* amorphous SiO$_2$ with a surface Si-CH$_3$ density of 4.1 nm⁻², C atom (in a molecule with no bond to the surface; bonded to 3 H and O; one of 3 alike) of intact adsorbed Si(nPr)(OMe)3, θ = 0.69 nm⁻²: r²SCAN ΔSCF on r²SCAN+rVV10 geometries (remark: not checked against measurements; one small patch, and a learned potential made the glass) core-level C 1s binding-energy shift (relative to C bonded to 3 H and O in gaseous Si(nPr)(OMe)3) -0.68 eV, initial-state part of the C 1s shift (relative to C bonded to 3 H and O in gaseous Si(nPr)(OMe)3) -0.07 eV, final-state (screening) part of the C 1s shift (relative to C bonded to 3 H and O in gaseous Si(nPr)(OMe)3) -0.61 eV
* pristine ruthenium (0001) substrate, C atom (bonded to 3 H and Si; one of 3 alike) of intact adsorbed SiMe3(OEt), θ = 0.99 nm⁻²: RPBE ΔSCF on r²SCAN+rVV10 geometries (remark: not checked against measurements; at best metastable, as a reacted form is lower; the hole is probably overscreened in this small cell; a charge-transfer final state, so the main line may lie higher) core-level C 1s binding-energy shift (relative to C bonded to 3 H and Si in gaseous SiMe3(OEt), after adding the adsorbate-free surface's work function) 0.21 eV
* bare RuAl(110), C atom (bonded to 3 F and C) of intact adsorbed CF3COOH, coverage 1.00 per nm²: r²SCAN ΔSCF on r²SCAN+rVV10 geometries (remark: not checked against measurements) C 1s core-level shift (CLS) referenced to C with 3 F and one C as neighbors in the free CF$_3$COOH molecule, with the surface's pre-adsorption work function added -2.65 eV, C 1s XPS shift, initial-state part (ref. C bonded to 3 F and 1 C in CF$_3$COOH gas, Φ of adsorbate-free surface added) -0.25 eV, final-state contribution ΔE$_{final}$ to the C 1s BE shift from C bonded to 3 F and C in gaseous CF$_3$COOH (vacuum-referenced by adding the adsorbate-free surface's work function) -2.40 eV
* hydroxylated α-Al$_2$O$_3$(0001) termination with 15.3 μ-OH/nm², C atom (in a molecule with no bond to the surface; bonded to H and 2 C; one of 5 alike) of intact adsorbed aniline, θ = 0.73 nm⁻²: PBEsol ΔSCF on r²SCAN+rVV10 geometries (remark: not checked against measurements) core-level C 1s binding-energy shift (relative to C bonded to H and 2 C in gaseous aniline, 1.39 and 1.40 Å from its heavy neighbours) -0.53 eV
* pristine cobalt (0001) substrate, C atom (bonded to F and 2 C, and to 2 Co of the surface) of intact adsorbed hexafluorobutadiene, θ = 1.19 nm⁻²: PBEsol ΔSCF on r²SCAN+rVV10 geometries (remark: not checked against measurements) core-level C 1s binding-energy shift (relative to C bonded to 2 C and F in gaseous C4F6, after adding the adsorbate-free surface's work function) -2.43 eV
* amorphous HfO$_2$ surface with OH at an areal density of 6.7 nm⁻², C atom (bonded to 3 H and Si; one of 3 alike) of intact adsorbed SiHMe3, θ = 0.84 nm⁻²: PBEsol ΔSCF on r²SCAN+rVV10 geometries (remark: not checked against measurements; one small patch, and a learned potential made the glass) core-level C 1s binding-energy shift (relative to C bonded to 3 H and Si in gaseous SiHMe3) -0.95 eV
* NH$_2$- and NH-covered beta-phase Si$_3$N$_4$(0001) (6.0 and 6.0 per nm², respectively), C atom (in C5H7O2, which has no bond to the surface; bonded to 3 H and C; one of 2 alike) of reacted acetylacetone (enol) (split into C5H7O2 (with no bond to the surface) and H (on N)), θ = 0.67 nm⁻²: r²SCAN ΔSCF on r²SCAN+rVV10 geometries (remark: not checked against measurements; other products may be lower) ΔBE(C 1s) vs. C bonded to 3 H and C in Hacac(g) (heavy neighbor at 1.49 Å) -2.29 eV, initial-state part of the C 1s shift (relative to C bonded to 3 H and C in gaseous Hacac, 1.49 Å from its heavy neighbour) -1.34 eV, final-state (screening) part of the C 1s shift (relative to C bonded to 3 H and C in gaseous Hacac, 1.49 Å from its heavy neighbour) -0.95 eV
* F/Si(100)-(2×1) (1 ML, one F per dimer atom), C atom (in C2H4O2; bonded to 3 H and C) of reacted acetic acid (inserted into a surface Si-Si bond), θ = 0.85 nm⁻²: PBEsol ΔSCF on r²SCAN+rVV10 geometries (remark: not checked against measurements; other products may be lower) C 1s CLS vs. the C site with 3 H and one C as bonded neighbors in gas-phase AcOH -0.58 eV
* pristine molybdenum (110) substrate, C atom (in C4H10Al; bonded to 2 H, C and Al, and to Mo of the surface) of reacted AlEt3 (split into C4H10Al (on Mo) and C2H5 (on Mo)), θ = 0.89 nm⁻²: r²SCAN ΔSCF on r²SCAN+rVV10 geometries (remark: not checked against measurements; other products may be lower) core-level C 1s binding-energy shift (relative to C bonded to 2 H, C and Al in gaseous AlEt3, after adding the adsorbate-free surface's work function) -1.11 eV, initial-state part of the C 1s shift (relative to C bonded to 2 H, C and Al in gaseous AlEt3, after adding the adsorbate-free surface's work function) 1.77 eV, final-state (screening) part of the C 1s shift (relative to C bonded to 2 H, C and Al in gaseous AlEt3, after adding the adsorbate-free surface's work function) -2.88 eV